Relaxed structures from a DFT study of S on O's site near the interface of amorphous HfO2 on monolayer MoS2

They can include metastable forms and reference structures, such as a clean host or a free molecule. Learned potentials proposed many of the starting structures, and made any amorphous part.

A periodic cell (H8Hf46Mo16O95S33, charge +1, net moment 1 μB), relaxed in r2SCAN+rVV10:
198
Lattice="12.6898 0 0 0 10.9897 0 0 0 19.6023" pbc="T T T"
S 7.525 1.066 1.547
S 5.927 3.806 1.528
S 9.133 3.817 1.549
S 12.3 3.808 1.544
S 1.181 6.572 1.546
S 1.177 1.048 1.567
S 4.342 1.048 1.555
S 10.705 1.047 1.592
S 2.753 3.794 1.558
S 4.328 6.566 1.553
S 7.529 6.556 1.557
S 10.702 6.574 1.552
S 2.766 9.309 1.563
S 5.94 9.294 1.585
S 9.113 9.319 1.626
S 12.285 9.289 1.621
Mo 2.761 0.144 3.125
Mo 5.934 0.144 3.113
Mo 12.3 0.131 3.14
Mo 9.087 0.163 3.144
Mo 1.183 2.885 3.121
Mo 4.353 2.89 3.099
Mo 7.523 2.905 3.085
Mo 10.707 2.919 3.11
Mo 2.764 5.635 3.097
Mo 5.934 5.633 3.083
Mo 9.115 5.643 3.102
Mo 12.292 5.646 3.095
Mo 1.192 8.382 3.13
Mo 4.351 8.387 3.121
Mo 7.504 8.376 3.133
Mo 10.711 8.375 3.143
S 5.943 3.812 4.635
S 12.297 3.838 4.648
S 4.361 6.538 4.64
S 1.18 1.056 4.677
S 4.355 1.064 4.667
S 7.495 1.093 4.67
S 10.692 1.091 4.678
S 2.787 3.816 4.659
S 9.104 3.82 4.653
S 1.194 6.541 4.663
S 7.518 6.534 4.651
S 10.699 6.535 4.665
S 2.776 9.298 4.683
S 5.93 9.305 4.688
S 9.098 9.287 4.67
S 12.305 9.29 4.681
H 9.011 10.159 6.664
H 11.397 7.461 6.842
O 2.513 2.013 7.147
H 9.007 3.392 7.08
O 12.115 2.619 7.348
O 12.224 7.542 7.34
O 12.018 10.733 7.303
H 6.353 5.473 7.396
O 9.235 10.801 7.354
Hf 10.792 1.222 7.483
O 1.665 4.788 7.574
O 6.675 6.369 7.595
O 3.706 6.709 7.557
O 5.417 3.936 7.752
O 4.396 9.84 7.813
O 8.966 2.879 7.91
O 1.989 9.802 7.97
Hf 3.686 4.82 8.159
Hf 3.17 0.538 8.27
O 5.237 1.153 8.271
Hf 1.132 2.869 8.258
O 11.14 5.006 8.341
Hf 0.054 9.317 8.385
Hf 0.191 5.884 8.469
O 7.606 9.066 8.46
Hf 6.648 2.652 8.64
Hf 3.354 8.261 8.635
Hf 6.039 10.291 8.858
O 1.399 7.52 9.031
Hf 7.236 7.157 9.236
O 7.582 0.75 9.272
O 1.154 1.163 9.284
O 9.152 6.471 9.332
O 10.52 0.799 9.426
O 10.764 8.904 9.37
Hf 9.172 10.141 9.381
O 3.115 3.244 9.457
Hf 9.65 4.431 9.528
O 7.529 4.438 9.562
O 5.338 8.145 9.604
O 0.846 4.275 9.975
O 3.692 5.657 10.049
O 3.26 0.163 10.282
O 12.224 6.59 10.333
O 0.539 9.702 10.344
O 6.038 2.607 10.545
O 11.222 3.237 10.466
Hf 10.24 7.39 10.817
O 3.114 8.287 10.802
O 8.501 8.618 10.806
O 5.912 10.641 10.812
O 8.673 2.728 11.04
Hf 1.26 0.512 11.143
O 6.587 6.308 11.074
Hf 1.001 7.885 11.126
Hf 2.781 4.103 11.219
O 9.002 0.013 11.34
Hf 10.41 1.649 11.297
O 10.282 5.376 11.309
Hf 4.664 6.927 11.326
Hf 7.215 1.153 11.42
Hf 6.895 4.262 11.526
Hf 12.221 4.73 11.509
Hf 4.145 10.221 11.833
O 1.484 5.708 11.915
O 1.953 2.303 12.002
O 11.717 8.295 12.012
O 12.131 0.789 12.213
O 4.886 4.501 12.169
O 5.31 8.627 12.433
O 2.189 10.29 12.476
Hf 8.327 9.384 12.73
O 9.38 7.478 12.901
O 8.262 4.813 13.032
O 4.649 0.627 13.09
O 6.964 2.566 13.071
O 12.518 3.623 13.11
O 1.477 7.988 13.064
O 7.264 0.02 13.204
O 3.804 6.663 13.223
O 9.929 1.832 13.367
O 2.724 4.203 13.575
O 9.984 9.902 13.667
O 12.221 6.291 13.869
Hf 11.19 8.109 13.866
Hf 1.361 2.714 13.964
Hf 1.786 6.166 13.991
Hf 11.274 0.458 14.124
O 6.096 6.064 14.206
Hf 8.624 3.196 14.27
Hf 4.627 4.657 14.302
Hf 5.165 7.893 14.314
O 7.258 8.394 14.262
Hf 1.706 9.554 14.334
Hf 6.007 1.049 14.428
Hf 8.139 6.445 14.357
O 1.806 0.673 14.538
O 12.338 9.697 14.541
O 3.659 9.23 14.801
O 4.872 2.711 15.005
O 12.516 1.846 15.259
O 10.056 6.769 15.258
O 10.404 3.687 15.414
O 0.861 4.763 15.42
O 1.377 7.644 15.415
O 7.983 4.699 15.536
O 3.426 5.871 15.503
O 7.669 1.971 15.635
Hf 11.574 5.37 15.62
O 5.878 10.514 15.733
O 10.504 0.646 15.979
O 2.327 2.8 16.022
O 5.358 8.018 16.347
O 9.249 9.249 16.309
O 7.839 7.088 16.417
Hf 1.543 0.926 16.517
O 5.352 4.651 16.58
O 1.771 9.886 16.607
Hf 7.116 9.102 16.779
Hf 4.013 9.689 16.803
Hf 11.26 2.467 16.859
Hf 4.326 2.723 16.986
O 11.835 7.025 16.973
O 3.491 0.743 17.091
Hf 1.302 4.09 17.313
Hf 7.215 5.288 17.323
Hf 9.824 7.521 17.285
Hf 1.094 7.879 17.286
O 11.944 4.337 17.391
Hf 3.869 6.081 17.455
Hf 7.651 1.919 17.645
Hf 9.862 10.687 17.588
O 3.161 8.043 17.73
O 0.446 2.125 17.769
O 1.72 6.02 17.817
O 7.904 10.859 17.815
O 5.735 1.836 17.964
O 3.288 4.112 18.048
O 9.303 5.696 17.999
O 9.8 1.753 18.076
O 5.553 9.671 18.209
S 12.242 9.74 18.201
O 7.701 3.728 18.343
O 5.709 6.282 18.476
O 8.115 8.235 18.488
H 9.685 5.069 18.624
O 10.716 9.035 18.588
H 5.751 10.502 18.664
H 5.909 7.025 19.061
H 8.201 8.702 19.333

A periodic cell (H8Hf46Mo16O95S33, charge +2), relaxed in r2SCAN+rVV10:
198
Lattice="12.6898 0 0 0 10.9897 0 0 0 19.6023" pbc="T T T"
S 5.879 4.077 1.534
S 4.279 6.838 1.547
S 7.477 6.84 1.533
S 1.111 1.33 1.575
S 4.281 1.33 1.553
S 7.473 1.342 1.554
S 10.644 1.356 1.624
S 2.694 4.065 1.57
S 9.081 4.074 1.579
S 12.236 4.072 1.582
S 1.126 6.828 1.551
S 10.659 6.806 1.574
S 2.708 9.584 1.552
S 5.874 9.592 1.57
S 9.041 9.623 1.587
S 12.244 9.57 1.587
Mo 2.705 0.418 3.125
Mo 5.876 0.429 3.115
Mo 12.231 0.408 3.144
Mo 1.126 3.157 3.147
Mo 4.3 3.163 3.106
Mo 7.465 3.175 3.104
Mo 2.716 5.909 3.107
Mo 5.885 5.919 3.08
Mo 9.047 5.92 3.11
Mo 12.246 5.912 3.128
Mo 1.139 8.648 3.119
Mo 4.294 8.666 3.111
Mo 7.455 8.661 3.103
Mo 10.646 8.656 3.111
Mo 9.04 0.438 3.15
Mo 10.652 3.186 3.165
S 5.883 4.101 4.645
S 4.313 6.827 4.646
S 7.455 6.836 4.648
S 9.041 9.549 4.643
S 1.122 1.315 4.69
S 4.297 1.337 4.673
S 10.632 1.336 4.711
S 7.44 1.358 4.687
S 2.741 4.085 4.678
S 9.033 4.104 4.686
S 12.247 4.107 4.702
S 1.155 6.821 4.678
S 10.631 6.826 4.663
S 12.241 9.543 4.661
S 2.719 9.57 4.678
S 5.88 9.579 4.674
H 9.021 10.134 6.688
H 11.31 7.448 6.895
H 9.032 3.368 7.113
O 2.533 2.039 7.183
O 12.077 2.593 7.32
O 12.168 7.526 7.334
O 11.946 10.708 7.276
H 6.323 5.385 7.404
O 9.201 10.785 7.381
O 6.733 6.258 7.548
Hf 10.745 1.214 7.554
O 1.627 4.763 7.559
O 3.687 6.615 7.594
O 5.379 3.871 7.781
O 4.353 9.812 7.786
O 8.981 2.803 7.907
O 1.946 9.791 7.94
O 5.228 1.091 8.244
Hf 3.632 4.721 8.208
Hf 3.145 0.53 8.284
Hf 1.073 2.85 8.275
O 11.065 4.987 8.31
Hf 0.005 9.302 8.352
Hf 0.147 5.832 8.489
O 7.619 8.979 8.455
Hf 6.638 2.582 8.628
Hf 3.296 8.232 8.566
Hf 6.03 10.212 8.805
O 1.346 7.506 9.009
Hf 7.248 7.057 9.204
O 7.563 0.667 9.274
O 1.074 1.121 9.259
O 9.148 6.408 9.374
O 10.748 8.832 9.379
Hf 9.158 10.061 9.402
O 10.502 0.726 9.477
O 3.028 3.185 9.532
O 5.343 8.084 9.514
O 7.548 4.346 9.556
Hf 9.664 4.372 9.552
O 0.644 4.26 9.841
O 3.723 5.548 10.106
O 3.197 0.202 10.299
O 0.477 9.706 10.318
O 12.242 6.543 10.401
O 6.021 2.525 10.519
O 11.176 3.154 10.549
O 3.102 8.303 10.703
O 5.826 10.568 10.743
O 8.492 8.528 10.836
Hf 10.241 7.327 10.854
O 6.548 6.198 11.036
Hf 1.193 0.522 11.138
O 8.615 2.631 11.091
Hf 0.958 7.934 11.088
Hf 4.677 6.97 11.202
O 10.305 5.319 11.326
Hf 7.159 1.038 11.4
Hf 10.358 1.556 11.363
Hf 2.975 4.003 11.364
O 8.959 10.903 11.357
Hf 6.914 4.151 11.526
Hf 12.251 4.664 11.524
Hf 4.085 10.184 11.809
O 1.537 5.439 11.922
O 1.763 2.34 12.024
O 11.686 8.302 12.043
O 4.927 4.215 12.23
O 12.092 0.74 12.271
O 5.298 8.581 12.404
O 2.117 10.247 12.426
Hf 8.329 9.292 12.753
O 4.564 0.627 13.024
O 9.372 7.375 12.955
O 1.564 7.892 12.976
O 6.903 2.425 13.069
O 8.279 4.673 13.059
O 3.828 6.506 13.051
O 7.165 10.86 13.166
O 12.283 3.612 13.33
O 9.832 1.63 13.399
O 2.794 4.041 13.632
O 12.255 6.192 13.623
O 9.959 9.787 13.735
Hf 1.865 6.096 13.922
Hf 11.206 7.974 13.899
Hf 1.326 2.626 14.044
O 6.126 5.922 14.142
Hf 11.246 0.346 14.198
Hf 5.103 7.713 14.232
Hf 8.539 3.01 14.303
Hf 4.67 4.495 14.335
O 7.255 8.299 14.321
Hf 1.708 9.478 14.295
Hf 5.931 0.963 14.381
Hf 8.142 6.285 14.381
O 12.343 9.583 14.519
O 1.75 0.609 14.55
O 3.692 9.142 14.689
Hf 11.597 4.785 15.019
O 4.846 2.576 15.07
O 10.161 6.349 15.196
O 12.486 1.794 15.336
O 0.939 4.656 15.276
O 1.369 7.543 15.328
O 10.252 3.296 15.405
O 3.515 5.9 15.394
O 7.567 1.797 15.633
O 7.944 4.574 15.57
O 5.847 10.426 15.694
O 2.296 2.706 16.04
O 10.568 0.441 16.087
O 5.366 7.889 16.221
O 9.327 8.967 16.363
O 1.913 9.742 16.437
O 7.845 6.979 16.508
Hf 7.146 9.019 16.491
Hf 1.506 0.816 16.593
O 5.3 4.545 16.575
Hf 4.053 9.565 16.73
Hf 11.213 2.292 16.996
Hf 4.27 2.601 17.046
O 11.843 4.301 17.047
O 11.902 7.227 16.983
O 3.478 0.621 17.113
Hf 1.23 4.06 17.233
Hf 9.957 7.195 17.167
Hf 1.089 7.867 17.213
Hf 7.154 5.152 17.35
Hf 3.84 6.008 17.398
Hf 7.59 1.717 17.643
O 1.692 5.991 17.736
O 3.209 7.964 17.705
Hf 9.902 10.471 17.706
O 7.891 10.615 17.74
O 0.446 2.226 17.83
O 5.673 1.729 18.045
O 3.226 4.064 18.019
O 9.633 1.624 18.088
O 5.718 9.286 18.11
S 0.178 10.274 18.117
O 7.653 3.567 18.296
O 9.075 5.752 18.309
O 5.655 6.242 18.463
O 10.124 8.596 18.693
H 5.976 9.998 18.712
O 11.563 0.012 18.8
H 5.78 7.135 18.819
H 9.406 5.081 18.92
H 10.69 8.492 19.468

A periodic cell (H8Hf46Mo16O95S33, charge +3, net moment 1 μB), relaxed in r2SCAN+rVV10:
198
Lattice="12.6898 0 0 0 10.9897 0 0 0 19.6023" pbc="T T T"
S 4.231 1.414 1.544
S 7.426 1.419 1.547
S 5.832 4.152 1.53
S 1.071 6.901 1.538
S 4.232 6.913 1.533
S 7.425 6.914 1.529
S 2.66 9.672 1.539
S 1.062 1.433 1.589
S 10.598 1.431 1.617
S 2.642 4.147 1.566
S 9.029 4.151 1.584
S 12.185 4.152 1.584
S 10.601 6.877 1.575
S 5.82 9.674 1.557
S 8.977 9.697 1.577
S 12.168 9.686 1.6
Mo 2.655 0.504 3.119
Mo 5.824 0.507 3.104
Mo 8.989 0.511 3.142
Mo 4.25 3.244 3.1
Mo 7.414 3.25 3.104
Mo 2.666 5.992 3.097
Mo 5.833 5.997 3.074
Mo 8.992 5.996 3.112
Mo 12.193 5.993 3.125
Mo 1.084 8.732 3.092
Mo 4.242 8.744 3.094
Mo 7.396 8.738 3.093
Mo 10.577 8.731 3.103
Mo 12.186 0.503 3.152
Mo 1.077 3.247 3.154
Mo 10.602 3.263 3.163
S 5.83 4.18 4.642
S 4.26 6.912 4.638
S 7.398 6.916 4.647
S 8.979 9.623 4.634
S 12.186 9.618 4.647
S 1.081 1.401 4.699
S 4.25 1.417 4.666
S 7.389 1.429 4.681
S 10.576 1.413 4.71
S 2.697 4.172 4.675
S 8.982 4.179 4.687
S 12.193 4.191 4.707
S 1.106 6.911 4.663
S 10.576 6.907 4.663
S 2.662 9.647 4.66
S 5.821 9.657 4.662
H 8.998 10.128 6.692
H 11.301 7.436 6.925
H 9.027 3.362 7.111
O 2.533 2.03 7.182
O 12.079 2.586 7.309
O 12.175 7.518 7.332
O 11.948 10.703 7.264
H 6.324 5.375 7.398
O 9.202 10.775 7.38
Hf 10.744 1.207 7.548
O 6.74 6.246 7.534
O 1.636 4.754 7.564
O 3.695 6.599 7.609
O 5.381 3.857 7.78
O 4.357 9.801 7.788
O 8.983 2.794 7.903
O 1.951 9.784 7.936
O 5.228 1.08 8.25
Hf 3.638 4.704 8.225
Hf 3.148 0.524 8.288
Hf 1.069 2.842 8.274
O 11.075 4.988 8.3
Hf 0.009 9.298 8.342
Hf 0.16 5.824 8.496
O 7.62 8.963 8.458
Hf 6.64 2.571 8.629
Hf 3.302 8.222 8.568
Hf 6.031 10.198 8.813
O 1.352 7.504 9.012
Hf 7.252 7.034 9.199
O 7.56 0.652 9.276
O 1.075 1.113 9.261
O 9.158 6.404 9.361
O 10.756 8.817 9.372
Hf 9.161 10.043 9.397
O 10.503 0.711 9.465
O 3.03 3.162 9.543
O 7.552 4.348 9.55
Hf 9.675 4.369 9.537
O 5.348 8.069 9.521
O 0.64 4.247 9.838
O 3.743 5.516 10.128
O 3.195 0.18 10.305
O 0.479 9.701 10.309
O 12.266 6.53 10.416
O 6.024 2.518 10.521
O 11.178 3.148 10.54
O 3.108 8.289 10.71
Hf 10.254 7.311 10.843
O 8.503 8.503 10.838
O 5.823 10.553 10.754
O 6.557 6.187 11.044
Hf 1.198 0.505 11.134
O 8.611 2.622 11.079
Hf 0.967 7.941 11.087
Hf 4.686 6.957 11.205
Hf 10.356 1.552 11.337
O 10.313 5.307 11.314
O 8.957 10.887 11.348
Hf 7.162 1.023 11.397
Hf 3.013 3.959 11.383
Hf 6.933 4.142 11.522
Hf 12.265 4.649 11.531
Hf 4.078 10.165 11.816
O 1.565 5.367 11.946
O 11.695 8.303 12.032
O 1.802 2.293 12.05
O 12.088 0.728 12.249
O 4.954 4.188 12.254
O 5.287 8.565 12.43
O 2.101 10.214 12.44
Hf 8.325 9.267 12.743
O 9.384 7.347 12.97
O 1.561 7.852 12.986
O 4.554 0.592 13.052
O 6.906 2.406 13.077
O 8.294 4.659 13.067
O 3.84 6.472 13.059
O 7.172 10.841 13.166
O 12.314 3.555 13.335
O 9.829 1.633 13.365
O 12.243 6.139 13.562
O 2.827 3.991 13.667
O 9.968 9.76 13.698
Hf 1.891 6.059 13.923
Hf 11.22 7.955 13.88
Hf 11.227 0.324 14.148
Hf 1.357 2.578 14.057
O 6.152 5.905 14.159
Hf 5.101 7.68 14.248
Hf 8.543 2.987 14.289
Hf 4.703 4.46 14.348
O 7.265 8.28 14.332
Hf 1.688 9.437 14.311
Hf 5.94 0.932 14.382
Hf 8.165 6.271 14.397
O 12.324 9.57 14.546
O 1.763 0.561 14.599
O 3.657 9.074 14.74
Hf 11.631 4.758 14.98
O 4.841 2.535 15.093
O 10.244 6.37 15.247
O 0.965 4.611 15.279
O 1.297 7.479 15.34
O 12.485 1.714 15.36
O 10.27 3.298 15.374
O 3.548 5.88 15.403
O 7.578 1.788 15.646
O 7.991 4.564 15.576
O 5.829 10.391 15.687
O 10.396 0.515 15.96
O 2.27 2.615 16.078
O 5.386 7.858 16.237
O 9.373 8.932 16.32
O 7.869 6.955 16.524
Hf 7.152 8.983 16.473
O 1.829 9.703 16.463
Hf 1.424 0.754 16.635
O 5.344 4.506 16.591
Hf 4.054 9.54 16.747
Hf 11.208 2.293 16.94
O 11.861 4.286 17.027
Hf 4.271 2.516 17.053
O 3.435 0.567 17.159
Hf 1.244 4.012 17.242
Hf 9.996 7.189 17.201
O 11.936 7.291 17.238
Hf 1.157 7.793 17.257
Hf 7.202 5.115 17.356
Hf 3.893 5.949 17.405
Hf 7.643 1.67 17.646
Hf 9.955 10.443 17.585
O 1.752 5.925 17.744
O 3.249 7.926 17.718
O 7.947 10.573 17.674
O 12.181 10.619 17.665
O 0.415 2.192 17.859
O 5.735 1.679 18.019
O 3.257 3.999 18.009
O 5.735 9.289 18.101
O 9.778 1.476 18.163
O 7.796 3.519 18.258
O 9.084 5.783 18.361
O 5.696 6.19 18.48
O 10.147 8.684 18.706
H 5.986 10.016 18.687
S 0.583 10.072 18.769
H 5.826 7.072 18.86
H 9.425 5.118 18.974
H 10.688 8.475 19.478

A periodic cell (H8Hf46Mo16O95S33, charge +6), relaxed in r2SCAN+rVV10:
198
Lattice="12.6898 0 0 0 10.9897 0 0 0 19.6023" pbc="T T T"
S 1.164 1.289 1.625
S 4.325 1.284 1.611
S 7.505 1.294 1.593
S 10.69 1.295 1.635
S 2.746 4.028 1.621
S 5.917 4.038 1.577
S 9.111 4.034 1.598
S 12.287 4.035 1.607
S 1.177 6.787 1.606
S 4.325 6.796 1.604
S 7.511 6.803 1.571
S 10.697 6.776 1.601
S 2.756 9.537 1.624
S 5.911 9.545 1.63
S 12.287 9.524 1.642
S 9.074 9.575 1.641
Mo 7.504 3.134 3.129
Mo 5.933 5.876 3.124
Mo 9.086 5.88 3.127
Mo 7.496 8.617 3.15
Mo 10.682 8.616 3.149
Mo 2.746 0.377 3.183
Mo 5.918 0.384 3.164
Mo 9.081 0.396 3.174
Mo 12.272 0.368 3.179
Mo 1.169 3.117 3.185
Mo 4.345 3.118 3.154
Mo 10.692 3.143 3.165
Mo 2.76 5.865 3.163
Mo 12.277 5.87 3.156
Mo 1.179 8.603 3.175
Mo 4.337 8.615 3.172
S 1.157 1.281 4.72
S 4.343 1.296 4.714
S 7.496 1.321 4.713
S 10.67 1.306 4.712
S 2.778 4.034 4.709
S 5.94 4.054 4.676
S 9.085 4.062 4.69
S 12.271 4.059 4.709
S 1.181 6.769 4.71
S 4.366 6.774 4.688
S 7.511 6.787 4.682
S 10.664 6.778 4.681
S 2.76 9.523 4.722
S 5.931 9.536 4.72
S 9.087 9.517 4.678
S 12.27 9.511 4.692
H 9.06 10.158 6.707
H 11.202 7.474 7.032
O 2.511 2.046 7.107
H 9.056 3.39 7.104
O 12.084 2.613 7.237
O 11.918 10.719 7.216
O 12.129 7.554 7.296
H 6.312 5.418 7.391
O 9.185 10.851 7.368
O 1.63 4.794 7.497
O 6.704 6.305 7.502
O 3.675 6.664 7.532
Hf 10.751 1.244 7.577
O 5.366 3.906 7.729
O 4.348 9.839 7.749
O 8.995 2.823 7.895
O 1.935 9.82 7.89
Hf 3.138 0.554 8.236
O 5.216 1.12 8.203
Hf 1.067 2.884 8.22
Hf 3.633 4.773 8.177
O 11.063 5.016 8.261
Hf 12.682 9.33 8.318
Hf 0.145 5.862 8.443
O 7.609 9.013 8.431
Hf 3.288 8.265 8.538
Hf 6.618 2.61 8.599
Hf 6.021 10.243 8.783
O 1.336 7.541 8.966
O 1.032 1.153 9.2
Hf 7.229 7.089 9.173
O 7.549 0.702 9.256
O 9.134 6.443 9.322
O 10.732 8.853 9.333
Hf 9.146 10.09 9.39
O 10.526 0.73 9.482
O 3.019 3.218 9.469
O 7.529 4.384 9.514
Hf 9.651 4.413 9.504
O 5.328 8.127 9.513
O 0.655 4.29 9.795
O 3.713 5.594 10.074
O 3.158 0.24 10.25
O 0.462 9.724 10.282
O 12.233 6.565 10.35
O 6.003 2.559 10.488
O 11.166 3.186 10.493
O 3.083 8.336 10.679
O 5.806 10.603 10.727
Hf 10.227 7.353 10.805
O 8.484 8.554 10.816
O 6.529 6.239 11.014
Hf 0.948 7.949 11.047
Hf 1.163 0.543 11.07
O 8.598 2.675 11.084
Hf 4.661 7.007 11.201
Hf 10.341 1.605 11.337
Hf 2.955 4.033 11.305
O 10.29 5.348 11.287
O 8.946 10.938 11.339
Hf 7.151 1.071 11.37
Hf 6.898 4.191 11.477
Hf 12.239 4.697 11.463
Hf 4.058 10.22 11.748
O 1.527 5.469 11.894
O 1.776 2.347 11.981
O 11.674 8.311 11.999
O 12.09 0.788 12.248
O 4.904 4.258 12.197
O 2.082 10.268 12.399
O 5.181 8.618 12.474
Hf 8.312 9.318 12.728
O 6.856 2.437 13.048
O 8.236 4.709 13.037
O 9.348 7.394 12.956
O 1.564 7.914 12.952
O 4.483 0.58 13.076
O 3.793 6.511 13.054
O 7.129 10.876 13.132
O 12.301 3.632 13.275
O 9.818 1.661 13.38
O 2.766 4.069 13.613
O 12.248 6.204 13.579
O 9.943 9.822 13.701
Hf 11.178 7.99 13.848
Hf 1.835 6.119 13.896
Hf 1.321 2.638 13.964
Hf 11.236 0.363 14.133
O 6.092 5.989 14.146
Hf 8.495 3.025 14.245
Hf 1.656 9.498 14.219
Hf 4.655 4.523 14.274
Hf 4.995 7.73 14.285
O 7.243 8.328 14.323
Hf 5.903 0.952 14.352
Hf 8.118 6.305 14.365
O 12.323 9.598 14.445
O 1.709 0.578 14.585
Hf 11.603 4.783 14.945
O 4.832 2.599 15.034
O 3.521 9.141 14.967
O 10.229 6.392 15.228
O 12.487 1.885 15.298
O 0.94 4.695 15.269
O 1.267 7.592 15.346
O 10.215 3.329 15.367
O 3.523 5.964 15.389
O 7.926 4.585 15.544
O 7.569 1.796 15.601
O 5.851 10.406 15.697
O 2.301 2.719 16.021
O 10.685 0.422 16.076
O 5.393 7.87 16.258
O 9.393 8.95 16.312
Hf 7.218 8.982 16.415
O 7.861 6.965 16.51
Hf 1.449 0.944 16.575
O 5.288 4.539 16.578
O 1.029 9.871 16.817
Hf 11.152 2.353 16.912
Hf 4.227 9.598 16.859
Hf 4.279 2.609 16.995
O 11.839 4.345 17.006
O 3.37 0.519 17.081
Hf 1.215 4.074 17.205
Hf 9.948 7.159 17.194
Hf 7.162 5.125 17.337
Hf 1.087 7.738 17.263
Hf 3.882 6.009 17.385
O 11.881 7.308 17.375
Hf 7.592 1.68 17.591
Hf 9.927 10.437 17.642
O 7.931 10.596 17.646
O 3.166 8.062 17.677
O 0.383 2.224 17.809
O 1.756 5.94 17.778
O 5.662 1.631 17.943
O 3.242 4.045 17.993
O 9.694 1.535 18.085
O 5.867 9.211 18.155
O 7.659 3.517 18.268
O 9.052 5.718 18.328
O 5.675 6.235 18.477
S 0.662 10.161 18.478
O 11.88 10.611 18.471
O 9.913 8.605 18.728
H 6.192 9.912 18.738
H 5.845 7.153 18.751
H 9.395 5.035 18.917
H 10.522 8.432 19.457
